film of Ti$_{5}$Al$_{2}$C$_{3}$(0001) on TiO$_{2}$(112) [I4$_{1}$/amd]; r²SCAN+rVV10 (remark: this method failed a lab check: work of separation); ideal work of separation (W$_{sep}$) 3.00 J/m2
film of PtIn$_{2}$(111) on Ta$_{2}$AlC(0001); r²SCAN+rVV10; ideal work of separation (W$_{sep}$) 2.99 J/m2; closest atomic contact across the interface 2.77 Å; work function of PtIn$_{2}$ minus that of Ta$_{2}$AlC -0.99 eV
film of AlGaN$_{2}$(100) [wurtzite (11-20)] on Sr$_{3}$V$_{2}$O$_{8}$(01-12); r²SCAN+rVV10; ideal work of separation (W$_{sep}$) 1.42 J/m2; closest atomic contact across the interface 1.81 Å; interface dipole (ID) 0.88 eV
film of RbLuS$_{2}$(0001) on Ta$_{3}$N$_{5}$(001); r²SCAN+rVV10; ideal work of separation (W$_{sep}$) 0.26 J/m2; closest atomic contact across the interface 3.25 Å; interface dipole (ID) -1.68 eV
film of NbAu$_{2}$(11-20) on hexagonal La(0001); r²SCAN+rVV10; ideal work of separation (W$_{sep}$) 2.98 J/m2; closest atomic contact across the interface 2.90 Å; work function of NbAu$_{2}$ minus that of La 1.84 eV
F-43m ZnTe(110) on R-3m KLuS2(10-14); r²SCAN+rVV10; ideal work of separation (W$_{sep}$) 0.39 J/m2; closest atomic contact across the interface 2.39 Å; interface dipole (ID) 1.15 eV
film of CrB$_{4}$(100) on trigonal La$_{2}$O$_{3}$(0001); r²SCAN+rVV10 (remark: this method failed a lab check: work of separation); ideal work of separation (W$_{sep}$) 2.10 J/m2
film of RbYS$_{2}$(11-20) on Sr$_{2}$ZnN$_{2}$(001); r²SCAN+rVV10; ideal work of separation (W$_{sep}$) 0.75 J/m2; closest atomic contact across the interface 2.34 Å; interface dipole (ID) 1.72 eV